Calculated properties

trigonal I6Na2Re (P-31m) | GGA-PBEsol (remark: not the ground state) | magnetization M 0.33 μB/atom
rhombohedral CoNiPt2 (R-3m), (11-20) surface plane, 12.0 Å thick film | r²SCAN+rVV10 | magnetization M 0.89 μB/atom
CoNi2Cu (I4/mmm), (100) surface, 5.2 Å film | PBEsol+SOC | magnetization M 0.78 μB/atom
hexagonal Co5Mo (P-62m), (10-10) surface plane, 15.1 Å thick film | vdW-DF2 | magnetization M 0.70 μB/atom